Computed values

Calculations on Sn₄TeS₇ [P3m1, trigonal] with r2SCAN-L yield an average electron effective mass of 0.47 m₀. With r2SCAN+rVV10, we obtain for SrPb2Te3 [P-3m1] an average electron effective mass of 0.20 m₀. Calculations on beta-aluminum titanate [Cmcm, orthorhombic] (biaxially strained by -2.4% in the (001) plane) with r2SCAN meta-GGA yield an average electron effective mass of 2.29 m₀. With DFT (PBEsol), we obtain for Cs₂PdHg₂Cl₈ [C2/m, monoclinic] an average electron effective mass of 1.92 m₀. Calculations on InAlPAs [P3m1, trigonal] (under uniaxial strain of +1.5% in the [11̄00] direction) with r2SCAN meta-GGA yield an average electron effective mass of 0.13 m₀. Calculations on GeAsS3 [C2/m] (on the lattice of SiAsS3) with DFT-LDA yield an average electron effective mass of 0.42 m₀. With DFT (PBEsol), we obtain for PbZn₂O₃ [Immm, orthorhombic] an average electron effective mass of 0.93 m₀. Calculations on InGaAl₄Se₆ [Cm, monoclinic] (+3.38% shear deformation between [010] and [001]) with r2SCAN+rVV10 (remark: doubtful) yield an average electron effective mass of 0.55 m₀. With r2SCAN meta-GGA, we obtain for CoAsO4 [P2/m] an average electron effective mass of 1.07 m₀. With r2SCAN meta-GGA, we obtain for silica [P1, triclinic] (under uniaxial strain of +2% in the [100] direction) an average electron effective mass of 0.58 m₀. In experiments on SiO2 (amorphous), the electron mass is 0.5 m_e (film, tunnelling effective mass, thermally grown thin oxide, Fowler-Nordheim tunnelling). Calculations on Ba₂CdSeO₆ [Fm3̄m, cubic] with HSEsol yield an average electron effective mass of 0.24 m₀. Calculations on K₄InBrCl₄ [Cm, monoclinic] (biaxially strained by +2.4% in the (001) plane) with r2SCAN meta-GGA (remark: doubtful) yield an average electron effective mass of 0.70 m₀. Calculations on K₂LiGaF₆ [Fm3̄m, cubic] (under 5 GPa pressure) with r2SCAN meta-GGA yield an average electron effective mass of 0.72 m₀. With mBEEF, we obtain for tellurium dioxide [C2/c, monoclinic] (+3% shear deformation between [100] and [010]) an average electron effective mass of 0.50 m₀. Calculations on Ca₃ZnO₄ [Amm2, orthorhombic] with DFT-LDA yield an average electron effective mass of 0.40 m₀. With HSE06 hybrid DFT, we obtain for 8H-SiC [P63mc] (-2.4% biaxial strain in the (11-20) plane) an average electron effective mass of 0.37 m₀. As measured, unstrained SiC (phase not stated) has an electron mass of 0.6 m_e (mean value).